{"compound": "TiSi", "space_group": "Pnma", "system": "Rh migration by the vacancy mechanism, on Ti's site, paired with a vacancy of Ti, axes b < c < a", "method": "PBEsol on r²SCAN geometries", "remark": "not checked against measurements", "solute–vacancy binding enthalpy at 0 K (positive when the pair is bound) [eV]": 0.46}
{"compound": "niobium carbide NbC", "space_group": "No. 225", "system": "vacancy-assisted Pd migration, Nb-site substitutional–vacancy pair, vacancy also on the Nb site", "method": "PBEsol on r²SCAN geometries", "remark": "not checked against measurements; the ideal crystal is unstable in this method", "solute–vacancy binding enthalpy at 0 K (positive when the pair is bound) [eV]": 0.10}
{"compound": "Ni2Si", "space_group": "Pnma", "system": "Re migration by the vacancy mechanism, on Ni's site, paired with a vacancy of Ni, axes b < a < c", "method": "PBEsol on r²SCAN geometries", "remark": "not checked against measurements", "solute–vacancy binding enthalpy at 0 K (positive when the pair is bound) [eV]": 0.14}
{"compound": "titanium nitride Ti2N", "space_group": "No. 136", "system": "vacancy-assisted Rh migration, Ti-site substitutional–vacancy pair, vacancy also on the Ti site", "method": "RPBE on r²SCAN geometries", "remark": "not checked against measurements", "solute–vacancy binding enthalpy at 0 K (positive when the pair is bound) [eV]": 0.52}